DFT results

## Pd3InSn2 in Cmcm, (110) surface, 12.2 Å film
PBEsol results
work function φ: 4.39 eV

## tetragonal AsBaSbZn2 (100) surface in No. 129, 7.3 Å thick film
LDA results
work function φ: 3.89 eV

## tetragonal Pd2PuSi2 (100) surface in No. 139, 4.0 Å thick film
TASK results
remark: not the ground state
work function φ: 3.81 eV

## rhombohedral AlPd2Sc4 (0001) surface in No. 166, 14.7 Å thick film
MS-B86bl results
work function φ: 2.56 eV